First-principles data

According to r2SCAN, PdAu2Bi (space group F-43m) has a real dielectric function ε_1(633 nm) of -0.31 and an imaginary relative permittivity (2nk) at 633 nm of 34.
At the r2SCAN+U level, Mg3Cr3O8 (space group R-3m) shows a DOS at E_F of 0.12 per eV per atom.
At the r2SCAN level, K2MgPb (space group Cmcm) shows an average volume per atom of 40.0 A^3/atom.
At the r2SCAN+rVV10 level, SnAsN (space group P21/c) shows an ε_2^inter(0.5 eV) of 0.17, an ε_2^inter(0.75 eV) of 0.12, an ε_2^inter(1 eV) of 0.70, an ε_2^inter(1.25 eV) of 1.8, an ε_2^inter(1.5 eV) of 5.6 and an ε_2^inter(2 eV) of 20.
According to r2SCAN, ScPd7Te2 (space group I4/mmm) has a mean atoms-in-molecules (AIM) charge on Sc of 1.68 e, a mean atoms-in-molecules (AIM) charge on Pd of -0.31 e and a mean atoms-in-molecules (AIM) charge on Te of 0.23 e.
According to r2SCAN, MgPtAs (space group F-43m) has a DOS at E_F of 0.42 per eV per atom.
At the r2SCAN level, KGaSiO4 (space group P31c) shows a m* of holes parallel to the (001) plane of 7.8 m0 and a m_h* (∥ c) of 1.8 m0.
At the r2SCAN level, BaIn3Sn2 (space group C2/m) shows a ρλ along the worst axis of 51.4 ×10⁻¹⁶ Ω m².
According to r2SCAN, Cd3O2F2 (space group P2_1/c) has an electric field gradient V_zz at O of -2.71 ×10²¹ V/m², an asymmetry parameter of the electric field gradient at O of 0.42, an absolute value of the nuclear quadrupole coupling constant of oxygen of 1.68 MHz, a highest zero-field quadrupole resonance frequency of the O nuclei of 0.487 MHz, an electric field gradient V_zz at F of -2.93 ×10²¹ V/m² and an asymmetry parameter of the electric field gradient at F of 0.90.
According to r2SCAN+rVV10, HgSnPo (space group P4/nmm) has a width of the energy range where the principal components of Re ε differ in sign of 0.00 eV and an average interband ε₂ between 800 and 2500 nm of 46.
According to r2SCAN, Ba3LaNb2O9 (space group P-3m1) has a 4d orbital population per Nb atom (occupied states) of 2.7, an E_F-referenced center of mass of the occupied Nb 4d partial DOS of -6.19 eV, a 2p orbital population per O atom (occupied states) of 5.0 and an E_F-referenced center of mass of the occupied O 2p partial DOS of -5.21 eV.
According to r2SCAN+rVV10, C2H3N (space group Cmc21) has a m_h* (∥ c) of 1.4 m0, a m_h* (∥ a) of 2.8 m0 and a hole mass along the b-axis of 4.4 m0.